Q: What does r²SCAN give for orthorhombic TiVIr2 (Cmcm)?
A: The magnitude of the V quadrupole coupling constant is 3.25 MHz and the highest-frequency V NQR line is 0.692 MHz.

Task: estimate the r²SCAN+rVV10 shifted to the HSE06 gap result for monoclinic FrTl5Cl6 (C2/m).
Answer: energy at which direct absorption first reaches 1 per micrometre 3.80 eV, theoretical absorption edge offset above Eg 0.12 eV, energy at which direct absorption first reaches 10 per micrometre 4.37 eV, 589 nm absorption coefficient due to k-conserving transitions 0.00 per μm and maximum theoretical PV efficiency for a 0.5-micrometer-thick absorber (direct absorption only) 0.3 %